Calculations on the reaction O-H* + MoF6 → O-MoF5* + HF at a full inhibitor layer of bis(dimethylamino)dimethylsilane (bound by SiMe2(NMe2)2 + H* → SiC4H12N* + C2H7N; 1.8 per nm²) on a-Al<sub>2</sub>O<sub>3</sub> with a surface OH coverage of 7.2 per nm² (1.11 nm² periodic slab model) with r²SCAN+rVV10 (remark: one patch of a glass that a learned potential made; the slab has a lower form) yield a Bader atomic charge of the O atom taking part in the reaction, at the transition state of -1.29 e, a Bader atomic charge of the H atom taking part in the reaction, at the transition state of 0.68 e, a Bader atomic charge of the Mo atom taking part in the reaction, at the transition state of 2.88 e and a Bader atomic charge of the F atom taking part in the reaction, at the transition state of -0.73 e.